Simulation summary

- NiIn5 in I4/mcm: r2SCAN+rVV10 density of states within about 0.4 eV of the Fermi level 0.305 states/eV per atom
- Zr6RhSb2 in P31m, no. 157, neutral rhodium-on-antimony antisite defect, 27-site supercell: DFT-PBEsol density of states within about 0.4 eV of the Fermi level 0.911 states/eV per atom
- IrZnGa in P-62m: optPBE-vdW density of states within about 0.4 eV of the Fermi level 0.367 states/eV per atom
- Ag6InSn in P-6m2, no. 187, antimony substituting for tin, sublattice concentration 1/6: DFT-PBEsol density of states within about 0.4 eV of the Fermi level 0.285 states/eV per atom
- NbRu3Ni2Al4 in Amm2, neutral Nb vacancy, 40-atom cell: DFT-r2SCAN density of states within about 0.4 eV of the Fermi level 0.306 states/eV per atom
- Ti6Rh7Al16 in Fm-3m, no. 225, neutral missing aluminum atom (9-fold site), 29-site supercell: SCAN density of states within about 0.4 eV of the Fermi level 0.613 states/eV per atom
- Ge5Si4C in Imm2, no. 44, neutral silicon-on-germanium antisite defect (site 2 of 5), 50-site supercell: DFT-r2SCAN (remark: doubtful: the average over energy may be far from the value at the Fermi level itself, and can even change the other way) density of states within about 0.4 eV of the Fermi level 0.054 states/eV per atom
- WPt12Al3 in P4/mmm, Ni substituting for Al (site 1 of 2), 1 in 6: DFT-r2SCAN density of states within about 0.4 eV of the Fermi level 0.621 states/eV per atom, spin polarisation near the Fermi level -13.39 %, net spin moment of the cell 2.096 μB, largest spin moment on one atom 1.169 μB
- Hf3Ta4NbC8 in P2/m, Zr substituting for Ta (site 1 of 3), 1 in 8: DFT-PBEsol density of states within about 0.4 eV of the Fermi level 0.267 states/eV per atom
- Ca3Mg7Zn2 in C2/m, no. 12, neutral hydrogen in an interstitial position, 36-site supercell: DFT (LDA) (remark: doubtful: the cell, or its vacuum, may be too small for this result) density of states within about 0.4 eV of the Fermi level 0.542 states/eV per atom
- Ta2TiC3 in P-3m1, no. 164, silicon substituting for carbon (site 4 of 4), sublattice concentration 1/24: DFT-HSE06 density of states within about 0.4 eV of the Fermi level 0.237 states/eV per atom
- Fe14GaGe in Cmmm, neutral Fe vacancy (site 2 of 6), 32-atom cell: DFT-PBEsol density of states within about 0.4 eV of the Fermi level 0.979 states/eV per atom, spin polarisation near the Fermi level -4.60 %, net spin moment of the cell 57.49 μB, largest spin moment on one atom 2.458 μB
- Y3PBi2 in P-3m1, no. 164, neutral missing phosphorus atom, 24-site supercell: DFT-PBEsol density of states within about 0.4 eV of the Fermi level 0.357 states/eV per atom
- HfVPd3Te10 in P1, no. 1, neutral missing tellurium atom (site 5 of 10), 30-site supercell: DFT-r2SCAN density of states within about 0.4 eV of the Fermi level 0.467 states/eV per atom, spin polarisation near the Fermi level 13.23 %, net spin moment of the cell 2.065 μB, largest spin moment on one atom 1.535 μB
- SrNi4O8 in R-3m, no. 166: rMS-RPBEl density of states within about 0.4 eV of the Fermi level 0.508 states/eV per atom, spin polarisation near the Fermi level 52.67 %, largest spin moment on one atom 1.330 μB
- TaNb2WS8 in Imm2: HSE06+D3(BJ) density of states within about 0.4 eV of the Fermi level 0.432 states/eV per atom
- CaNi5Al7 in Imm2, no. 44, neutral calcium-on-aluminum antisite defect (next to 6 Al and 4 Ni), 26-site supercell: DFT-r2SCAN density of states within about 0.4 eV of the Fermi level 0.483 states/eV per atom
- potarite (PdHg) in P4/mmm, Au substituting for Pd, 10% Au: LAK density of states within about 0.4 eV of the Fermi level 0.286 states/eV per atom
- MgFeIr2 in Fm-3m: DFT-HSE06 density of states within about 0.4 eV of the Fermi level 0.331 states/eV per atom, spin polarisation near the Fermi level 6.04 %, largest spin moment on one atom 3.677 μB
- HfZrCN in I-4m2, no. 119: AM05 density of states within about 0.4 eV of the Fermi level 0.239 states/eV per atom
- Zr2Co2Al in P4/mbm, neutral Al-on-Zr antisite, 30-atom cell: DFT-HSE06 density of states within about 0.4 eV of the Fermi level 0.588 states/eV per atom
- MoAl5 in P6322, no. 182, magnesium substituting for aluminum (site 3 of 3), sublattice concentration 1/40: DFT-r2SCAN density of states within about 0.4 eV of the Fermi level 0.188 states/eV per atom
- Ge3Sb2SeTe5 in P1, no. 1: DFT (LDA) (remark: doubtful) density of states within about 0.4 eV of the Fermi level 0.273 states/eV per atom
- MgCu3Zn9 in P-1: vdW-DF-C09 density of states within about 0.4 eV of the Fermi level 0.274 states/eV per atom